According to HISS, rhombohedral Sr₂BiBr (#166) has a highest Gamma-point phonon wavenumber of the calculated cell of 134.9 cm^-1.

At the PBEsol level, cubic MgZrPtAg (#216) (remark: without LO-TO splitting) shows a highest optical phonon frequency at Γ of 257 cm^-1.